r²SCAN+U run on CsYPuBr6 (space group P-31c) finished: site moments (Y) = 0.04 μB, site moments (Pu) = 5.55 μB
r²SCAN+rVV10 run on CuC32N8Cl16 (space group C2/m) finished: site moments (Cu) = 0.64 μB